WC run on MgHfPtZn [P4_2/mmc], (001) plane strained biaxially by +3.6% finished: electronic DOS in a window of about ±0.2 eV centered on the Fermi energy = 0.441 states/eV per atom
PET-OMat-S (machine-learned potential) run on Pd3Ag2 [P4/mmm], +1% biaxial strain in the (001) plane finished: mean atomic volume = 16.3 Å³/atom
SevenNet-0 (machine-learned potential) run on PbRhF6 [R-3m] (remark: without LO-TO splitting) finished: highest-frequency Γ mode without LO–TO splitting = 564 cm⁻¹
optPBE-vdW run on D024 TiPt3 [P6_3/mmc], [0001]–[11-20] shear strain: +1.12% finished: electronic DOS in a window of about ±0.4 eV centered on the Fermi energy = 0.605 states/eV per atom
PBEsol run on MgPb2SnS4 [C2/m] (remark: doubtful: the gap is so narrow that the bands may be inverted) finished: mh* (harmonic average over directions) = 0.244 m0
BEEF-vdW run on VNiGe [P-62m] finished: electronic DOS in a window of about ±0.2 eV centered on the Fermi energy = 0.777 states/eV per atom, spin polarisation in the vicinity of the Fermi level = 12.21 %, largest atomic spin magnetic moment = 1.096 μB
PBEsol run on InGeP [P6_3mc], (11-20) plane strained biaxially by -3% finished: mean atomic volume = 20.6 Å³/atom
r2SCAN run on FrCrF6 [R-3m], AFM, alternating (10-11) planes finished: largest atomic spin magnetic moment = 1.140 μB, energy relative to the FM-initialized state = 7.69 meV per Cr atom
r2SCAN run on MoRhCu4 [F-43m] finished: electronic DOS in a window of about ±0.2 eV centered on the Fermi energy = 0.786 states/eV per atom
PBE run on Y3Ni4Si4 [Immm] finished: unit-cell parameter a = 4.029 Å, lattice parameter b = 6.583 Å, c lattice constant = 13.28 Å
vdW-DF-C09 run on Ag2CuGa2 [I4mm] (remark: doubtful: it includes the strain energy of another functional's geometry) finished: E_f = 0.00 eV per atom
SevenNet-0 (machine-learned potential) run on Cs3SeO4F [I4/mcm] finished: C44 = 12.20 GPa, isotropic Poisson ratio (VRH) = 0.290, vL (polycrystal) = 2.736 km s⁻¹, polycrystalline shear wave velocity = 1.487 km s⁻¹, elastic Debye temperature θD = 172.0 K
BLYP run on LiAgAl2Se4 [I-42m] finished: C33 = 57.53 GPa, C44 = 21.53 GPa, isotropic Poisson ratio (VRH) = 0.299, vL (polycrystal) = 4.133 km s⁻¹, polycrystalline shear wave velocity = 2.213 km s⁻¹, elastic Debye temperature θD = 248.6 K
HSE06 run on Li2CoCrO4 [C2/m], +1.5% uniaxial deformation along [001], cell otherwise fixed finished: magnetic moment per atom = 0.00 μB/atom
r2SCAN0 run on kesterite-type Cu2ZnSnSe4, uniaxially strained by -3% along [100] finished: theoretical lowest direct bandgap = 1.547 eV [observed: unstrained Cu2ZnSnSe4 (kesterite, I-4): band gap 1.05 eV (direct, at zone centre, diffuse reflectance and transmission)]
r2SCAN run on NiIn2O4 [Fd-3m], AFM, alternating (001) planes finished: magnetic moment per atom = 0.00 μB/atom
r2SCAN run on hexagonal Gd2O2S [P-3m1], (11-20) biaxial strain, ε∥ = +2.25%, ε⊥ = 0 finished: magnetic moment per atom = 2.80 μB/atom
PET-MAD-S 1.6 (machine-learned potential) run on GaBPAs [R3m], (0001) plane strained biaxially by -1.2% (remark: without LO-TO splitting) finished: highest-frequency Γ mode without LO–TO splitting = 707 cm⁻¹
rev-vdW-DF2+SOC run on CrAs2Se6 [R3] finished: magnetic moment per atom = 0.23 μB/atom
r2SCAN run on Fe2Te3 [R-3] finished: electronic DOS in a window of about ±0.2 eV centered on the Fermi energy = 0.742 states/eV per atom, spin polarisation in the vicinity of the Fermi level = -26.16 %, largest atomic spin magnetic moment = 2.784 μB
PBEsol run on HfOs4Zn2Ge [P4/mmm] finished: electronic DOS in a window of about ±0.2 eV centered on the Fermi energy = 0.824 states/eV per atom, shear modulus (VRH average) = 104.5 GPa, Young's modulus (Voigt–Reuss–Hill average) = 275.1 GPa, C11 = 413.0 GPa, C12 = 121.4 GPa, C13 = 208.4 GPa
SCAN run on YIr2P2 [P4/nmm] finished: electronic DOS in a window of about ±0.2 eV centered on the Fermi energy = 0.351 states/eV per atom
BEEF-vdW run on RuCo3Ag [R3m] finished: magnetic moment per atom = 1.03 μB/atom
PBEsol run on Hf2NiCu3AlGa [P3m1], (0001) plane strained biaxially by +0.75% finished: mean atomic volume = 14.8 Å³/atom